Ge4SnSiN8 (Pm)
functional: PBEsol
E_mix (ref. Ge2SiN4 and Ge2SnN4, both Pm): 28.53 meV/atom